Q: What does MACE-MPA-0 (machine-learned potential) give for a neutral Cu monovacancy (V_Cu) (site 2 of 2) in intermetallic BaNiCu2 (R3m) (supercell size: 32 atoms, reference: pure elements)?
A: The formation enthalpy is 0.90 eV.

Q: What does r2SCAN+D3(BJ) give for the intermetallic SrCa2Cu9 (100) surface (C2/m) (thickness t = 12.6 Å) (remark: doubtful: the k-mesh, or the interpolation on it, may be too coarse)?
A: The density of states within about 0.2 eV of the Fermi energy is 0.361 states/eV per atom.